Simulation summary

PBEsol run on Rb₂RhF₆(112̄0) slab (space group #164), 11.8 Å film finished: density of states within about 0.2 eV of the Fermi level = 0.835 states/eV per atom, spin polarisation near the Fermi level = -97.31 %, largest spin moment on one atom = 0.664 μB
PBEsol run on NiAs-type IrSn, Zr_{Sn}, 4.17% Zr finished: density of states within about 0.4 eV of the Fermi level = 0.448 states/eV per atom
r2SCAN run on ScNiSi3 (space group Cmmm), (100) surface, 5.7 Å film finished: work function = 4.65 eV
rev-vdW-DF2 run on InGa₂TeSe₂ (space group #8) (remark: doubtful: the gap is so narrow that the bands may be inverted) finished: mean electron mass = 0.07 m_e
r2SCAN+rVV10 run on AuCoF₆ (space group #2), 2D slab, 2 layers finished: largest spin moment on one atom = 3.010 μB
HSE06 run on Ti2PBi (space group P63/mmc), (11-20) surface, 7.3 Å film finished: calculated band gap = 0.00 eV
r2SCAN run on Co2AuCu3Sn6 (space group P312), (11-20) surface, 3.5 Å film finished: mean distance to the nearest neighbour = 2.552 Å, distance between the film's outermost nuclei = 3.482 Å, shortest distance between two atoms = 2.492 Å
HSE06 run on CsYIn₂Cl₆ (space group #146) finished: calculated widest gap near the Fermi level = 4.129 eV, calculated gap between filled and empty levels = 4.129 eV
HISS run on Ca₆Pt₅Au(001) slab (space group #71), 22.0 Å film finished: calculated band gap = 0.00 eV
r2SCAN run on Mg₄Pt₅Sn₆ (space group #8), neutral Mg_{Pt} (site 4 of 5), 45-atom cell finished: mean outward shift of the defect site's first shell of neighbours = 0.129 Å, largest shift of a host atom = 0.203 Å
r2SCAN0+SOC run on SiGe (space group Pmmn) finished: calculated widest gap near the Fermi level = 1.411 eV, calculated gap between filled and empty levels = 1.411 eV; vs expt.: Si0.5Ge0.5 (alloy, amorphous): optical gap = 1.43 eV (film, hydrogenated a-Si,Ge:H, about 50 at.% Ge, magnetron sputtered, Tauc plot)
OFR2 run on Ca₂Pt₄NiGe₃ (space group #115), neutral Ge_{Pt} (site 3 of 3), 30-atom cell finished: density of states within about 0.4 eV of the Fermi level = 0.590 states/eV per atom
HSE06 run on Sr2CoTeO6 (space group P21/c), Fe substituting for Co, 1 in 4 finished: calculated gap between filled and empty levels = 1.569 eV, net spin moment of the cell = 13 μB, largest spin moment on one atom = 3.562 μB
r2SCAN run on ScBiS₃ (space group #11) finished: mean electron mass = 0.70 m_e
PBEsol run on MgPb₃S₄(112̄0) slab (space group #166), 10.1 Å film finished: ionization energy = 4.49 eV
HSE06 run on TiCr₂, film, in (101̄0) orientation,, about 8 Å thick finished: density of states within about 0.2 eV of the Fermi level = 0.694 states/eV per atom